Computed values

WC gives the Nb-Mo-Ag-Al compound Nb<sub>3</sub>Mo<sub>3</sub>AgAl (Pmm2) a density of states N(E) averaged over approximately E<sub>F</sub> ± 0.2 eV of 1.086 states/eV per atom.
rev-vdW-DF2 gives NbWS<sub>2</sub>Te<sub>2</sub> (P3m1) (uniaxial strain ε = +3% along [11-20]) a density of states N(E) averaged over approximately E<sub>F</sub> ± 0.2 eV of 0.637 states/eV per atom.
DFT-LDA gives rock-salt scandium mononitride ((001) plane strained biaxially by +2.4%, remaining dimensions unchanged) a density of states N(E) averaged over approximately E<sub>F</sub> ± 0.2 eV of 0.027 states/eV per atom.
rev-vdW-DF2 gives strontium peroxide (SrO<sub>2</sub>) (Fm-3m) (4 GPa) (remark: doubtful: a missing or small moment may come from starting with too little spin, or none) a density of states N(E) averaged over approximately E<sub>F</sub> ± 0.2 eV of 2.518 states/eV per atom, an average band velocity magnitude at E<sub>F</sub> of 1.572 10⁵ m/s and an enthalpy with the I4/mmm phase taken as zero of 830.1 meV/atom.
DFT (PBEsol) gives PdCoO<sub>2</sub> delafossite (uniaxial strain ε = -1.5% along [1-100]) (remark: doubtful) a density of states N(E) averaged over approximately E<sub>F</sub> ± 0.2 eV of 0.164 states/eV per atom.
DFT (PBEsol) gives silver lead tin sulfide (Ag<sub>2</sub>PbSnS<sub>4</sub>) (C2/m) a density of states N(E) averaged over approximately E<sub>F</sub> ± 0.2 eV of 0.217 states/eV per atom.
DFT-LDA predicts that TiCrRu2N4 (P3m1) (at 2.5 GPa) has a density of states N(E) averaged over approximately E<sub>F</sub> ± 0.2 eV of 0.654 states/eV per atom.
DFT (PBEsol) predicts that Hf<sub>2</sub>Ti<sub>2</sub>C<sub>3</sub>N (R-3m) ((0001) plane strained biaxially by +2%, remaining dimensions unchanged) has a density of states N(E) averaged over approximately E<sub>F</sub> ± 0.2 eV of 0.153 states/eV per atom, a strain energy E<sub>s</sub> of 16.84 meV/atom and a mean biaxial stress (tension positive) of 12.01 GPa.
LAK gives W<sub>3</sub>Ge<sub>2</sub>Si<sub>4</sub> (Cm) (+2.25% equibiaxial strain in (100)) (remark: doubtful) a density of states N(E) averaged over approximately E<sub>F</sub> ± 0.2 eV of 0.088 states/eV per atom.
DFT (PBE) predicts that K2WAgF6 (Fm-3m) (remark: doubtful: a missing or small moment may come from starting with too little spin, or none) has a density of states N(E) averaged over approximately E<sub>F</sub> ± 0.2 eV of 1.722 states/eV per atom.
DFT (PBE) predicts that Hf<sub>2</sub>Zr<sub>2</sub>CN<sub>3</sub> (R-3m) (+1.5% equibiaxial strain in (0001)) has a density of states N(E) averaged over approximately E<sub>F</sub> ± 0.2 eV of 0.313 states/eV per atom, a strain energy E<sub>s</sub> of 7.912 meV/atom and a mean biaxial stress (tension positive) of 6.926 GPa.
DFT (PBE) predicts that hafnium platinum nickel silicide (Hf<sub>2</sub>PtNiSi<sub>4</sub>) (Pm) has a density of states N(E) averaged over approximately E<sub>F</sub> ± 0.2 eV of 0.330 states/eV per atom.
DFT (r2SCAN) predicts that the Bi-Cu compound BiCu (P6<sub>3</sub>/mmc) has a density of states N(E) averaged over approximately E<sub>F</sub> ± 0.2 eV of 0.404 states/eV per atom and an average band velocity magnitude at E<sub>F</sub> of 8.866 10⁵ m/s.
DFT (PBEsol) gives ordered BaCuP<sub>0.5</sub>Sb<sub>0.5</sub> (P-6m2) a density of states N(E) averaged over approximately E<sub>F</sub> ± 0.2 eV of 0.216 states/eV per atom.
PBE+D3(BJ) predicts that zirconium tin selenide (ZrSnSe<sub>4</sub>) (C2/m) (remark: doubtful) has a density of states N(E) averaged over approximately E<sub>F</sub> ± 0.2 eV of 0.242 states/eV per atom.
PW91 predicts that tantalum niobium tungsten carbide (TaNb<sub>2</sub>WC<sub>4</sub>) (Pmm2) has a density of states N(E) averaged over approximately E<sub>F</sub> ± 0.2 eV of 0.627 states/eV per atom.
LAK predicts that metallic lead (Pb) (Fm-3m) has a density of states N(E) averaged over approximately E<sub>F</sub> ± 0.2 eV of 0.538 states/eV per atom and an average band velocity magnitude at E<sub>F</sub> of 13.12 10⁵ m/s.
DFT (PBE) predicts that ordered Ta<sub>1.5</sub>Nb<sub>0.5</sub>CN (P3m1) (uniaxial strain ε = -1% along [0001]) has a density of states N(E) averaged over approximately E<sub>F</sub> ± 0.2 eV of 0.597 states/eV per atom, a strain energy E<sub>s</sub> of 0.922 meV/atom and a σ (uniaxial, tension positive) of -2.171 GPa.
PW91 gives manganese nickel oxide (MnNiO<sub>2</sub>) (I4<sub>1</sub>/amd) a density of states N(E) averaged over approximately E<sub>F</sub> ± 0.2 eV of 0.608 states/eV per atom, a spin polarisation near the Fermi level of 0.59 % and a highest spin moment of any atom of 4.069 μ_B.
DFT (PBEsol) predicts that ordered PbSi<sub>1.5</sub>Ge<sub>2.5</sub> (I-4m2) has a density of states N(E) averaged over approximately E<sub>F</sub> ± 0.2 eV of 0.101 states/eV per atom.
RPBE predicts that ordered Si<sub>0.5</sub>Sn<sub>0.5</sub> (I-4m2) has a density of states N(E) averaged over approximately E<sub>F</sub> ± 0.2 eV of 0.398 states/eV per atom and an average band velocity magnitude at E<sub>F</sub> of 12.47 10⁵ m/s.
DFT (r2SCAN) gives Pt3PdGeSi3 (Pm) (-1% uniaxial strain along [010]) a density of states N(E) averaged over approximately E<sub>F</sub> ± 0.2 eV of 0.238 states/eV per atom, a strain energy E<sub>s</sub> of 0.688 meV/atom and a σ (uniaxial, tension positive) of -1.446 GPa.
DFT (PBE) gives Ta2V3CN4 (P3m1) (+2.4% biaxial strain in the (10-10) plane, other dimensions held) a density of states N(E) averaged over approximately E<sub>F</sub> ± 0.2 eV of 0.404 states/eV per atom, a strain energy E<sub>s</sub> of 26.78 meV/atom and a mean biaxial stress (tension positive) of 17.45 GPa.
DFT (PBE) predicts that strontium lead titanium sulfide (SrPbTi<sub>2</sub>S<sub>6</sub>) (P4/mmm) has a density of states N(E) averaged over approximately E<sub>F</sub> ± 0.2 eV of 0.275 states/eV per atom.